Computed values

Task: estimate the r2SCAN with semicore states result for an In atom (bonded to 5 O at 2.07 to 2.15 Å) in amorphous 3:2:1 indium-gallium-zinc oxide (defect-free, quenched sample 3) (remark: such values missed their lab check, which had only other elements; a learned potential made the glass).
Answer: quadrupole coupling constant C_Q of ¹¹⁵In 217 MHz

Task: estimate the LAK on r2SCAN geometries result for an In atom (bonded to 6 O at 2.06 to 2.46 Å) in amorphous indium gallium oxide with an atomic In:Ga ratio of 2:1 (defect-free, quenched sample 7) (remark: such values missed their lab check, which had only other elements; a learned potential made the glass; the sign means little, as η is near 1).
Answer: quadrupole coupling constant C_Q of ¹¹⁵In -209 MHz

Task: estimate the HSE06 on r2SCAN geometries result for an In atom (bonded to 6 O and 1 H; to 6 O without the defect; 2.43 Å from the defect) at interstitial H (charge -1; as H on metal; nearest metals In at 1.9 Å, In at 1.9 Å, In at 2.4 Å, In at 3.1 Å and In at 3.2 Å) in amorphous indium gallium oxide with an atomic In:Ga ratio of 3:1 (remark: such values missed their lab check, which had only other elements; a learned potential made the glass; usually not the lowest form at this charge; the sign means little, as η is near 1).
Answer: quadrupole coupling constant C_Q of ¹¹⁵In -236 MHz

Q: What does HSE06 on r2SCAN geometries give for an In atom (bonded to 6 O; to 5 O without the defect; 2.96 Å from the defect) at an O vacancy holding two H (charge +2; as one H on metal and a hydroxyl; the missing O was bonded to 2 In and 2 Zn; nearest metals Zn at 2.2 Å, In at 2.2 Å, Zn at 2.3 Å, In at 2.6 Å and In at 2.9 Å) in amorphous In-Zn oxide (In:Zn = 2:1) (remark: such values missed their lab check, which had only other elements; a learned potential made the glass; includes a lasting rearrangement of the glass)?
A: The quadrupole coupling constant C_Q of ¹¹⁵In is 400 MHz.

Q: What does HSE06 on r2SCAN geometries give for an In atom (bonded to 6 O; 3.50 Å from the defect) at interstitial H (charge -1; as H on metal; nearest metals In at 1.9 Å, In at 2.8 Å, In at 2.8 Å, In at 3.1 Å and In at 3.5 Å) in In2O3 with an amorphous structure (remark: such values missed their lab check, which had only other elements; a learned potential made the glass; usually not the lowest form at this charge)?
A: The quadrupole coupling constant C_Q of ¹¹⁵In is 135 MHz.

Q: What does r2SCAN meta-GGA give for an In atom (with a share of the trapped electrons; neighbours O at 2.09, 2.16, 2.27 and 2.50 Å; nearest metal In at 2.92 Å; 1.61 Å from the defect) at an O vacancy holding one H (charge -1; as H on metal; the missing O was bonded to 2 In and 2 Ga; nearest metals In at 1.6 Å, In at 2.1 Å, Ga at 2.2 Å, Ga at 2.3 Å and Zn at 3.4 Å) in amorphous In-Ga-Zn oxide (In:Ga:Zn = 2:3:1) (remark: such values missed their lab check, which had only other elements; a learned potential made the glass; metals trap two of the electrons, and in HSE06 such forms are almost never as stable as charge +1)?
A: The quadrupole coupling constant C_Q of ¹¹⁵In is -240 MHz and the asymmetry parameter of the nuclear quadrupole interaction is 0.56.

Q: What does LAK on r2SCAN geometries give for an In atom (bonded to 6 O at 2.08 to 2.58 Å) in amorphous indium zinc oxide with an atomic In:Zn ratio of 5:1 (defect-free, quenched sample 7) (remark: such values missed their lab check, which had only other elements; a learned potential made the glass)?
A: The quadrupole coupling constant C_Q of ¹¹⁵In is -252 MHz.